DFT results

At the hybrid DFT (HSE06) level, a substitutional W impurity at the In site complexed with a Ga vacancy defect in InGaZnO4 (indium gallium zinc oxide) (#10) (with its cations ordered, in its lowest form at each charge) (remark: the supercell may bias an open shell's anisotropy; it may have changed its form; not checked against measurements) shows an ε(+2/+1) − E_VBM at ΔV/V = +1.5% (hydrostatic) of 0.743 eV and a Fermi level above E_V at which the stable charge state changes between +2 and +1, with -2% biaxial strain in the (001) plane of 0.769 eV.